compound  symmetry  system  functional  remark  result
cubic GaAl$_3$P$_4$  P$\bar{4}$3m  interstitial Mn, ordered alloy, elemental reference states for all atomic chemical potentials  HSE06  a lower state may be missing; a hybrid suits this metal reservoir poorly; not checked against measurements  formation energy with the Fermi level at midgap 0.90 eV; lowest-formation-energy charge state at midgap 2 e; charge-state +2 formation energy (E$_F$ at the VB maximum) -1.41 eV; charge-state +1 formation energy (E$_F$ at the VB maximum) 0.03 eV; charge-state 0 formation energy (E$_F$ at the VB maximum) 2.08 eV
rhombohedral perovskite lanthanum aluminum oxide  -  interstitial Au, growth conditions chosen to minimise the dopant's formation energy, Au chemical potential 0 eV referenced to the element  r2SCAN with HSE06 band edges  a lower state may be missing; an unsure finite-size correction; not checked against measurements  charge-state +3 formation energy (E$_F$ at the VB maximum) 2.57 eV
rutile stannic oxide  -  Sc atom occupying a Sn lattice site, charge 0, spin 1/2, about Cs symmetry, nucleus: Sn with 6 O at 2.01 to 2.18 Å, 2.18 Å from the atom with the most spin  DD-PBE0 on HSE06 geometries  -  ∫(ρ↑ − ρ↓) dV over the atom's Voronoi cell -0.006 electrons
aluminum nitride  -  pair made of interstitial H and a Zn atom occupying an Al lattice site, total spin moment of 1 μB in the +1 charge state and 0 μB in the 0 charge state  HSE06 + one-dimensional multiphonon theory  other routes probably dominate; such values missed their lab check badly, and real capture can be far faster  direct MPE hole capture cross section at 300 K (initial charge 0) 4.4e-18 cm²; direct MPE hole capture cross section at 150 K (initial charge 0) 3.8e-18 cm²; direct MPE hole capture cross section at 450 K (initial charge 0) 5.4e-18 cm²; direct multiphonon rate coefficient for hole capture at T = 300 K into the defect with initial charge q = 0 4.1e-11 cm³/s; thermal activation energy of σ$_p$ near 300 K, hole capture by the defect in charge state 0 0.01 eV